Calculated properties

Formula	Case	Functional	Remark	Result
loss of O⁻ from SbO₂Cl on gas-phase electron attachment to leave neutral SbOCl	-	CCSD(T)//ωB97X-D3(BJ)	not checked against measurements	reaction threshold energy from thermochemistry at 0 K 0.90 eV
the gas-phase dissociative electron attachment e⁻ + AlBr3(SMe2) → AlBr2(SMe2) + Br⁻	-	CCSD(T)//ωB97X-D3(BJ)	not checked against measurements	reaction threshold energy from thermochemistry at 0 K 1.22 eV
bare (111) face of copper	reaction [C4H9S]* + Hf(OtBu)4 → OtBu* + [C4H9S]Hf(OtBu)3* (Hf(OtBu)4 = tetrakis(tert-butoxo)hafnium) at a full inhibitor layer of butanethiol (bound by BuSH → C4H9S* + ½ H2; 6.1 per nm²), less one molecule per cell,, A = 1.48 nm² per cell	rev-vdW-DF2//r2SCAN+rVV10	not checked against measurements; a product has no bond to the surface, and might desorb; a surface atom is drawn up, over an unknown barrier; the separated products may be too high	reaction energy from the separated reactants to the separated products 3.98 eV
lone zinc atom on a free-standing one-layer 1H-NbS₂ membrane with one missing S atom in the top face	adsorption minimum, atom coming from beneath the sheet	rev-vdW-DF2	-	Bader partial charge of zinc 0.60 e; Hirshfeld magnetic moment of Zn 0.00 μB; net magnetic moment (spin) 0 μB; minimum Zn–S distance 2.46 angstrom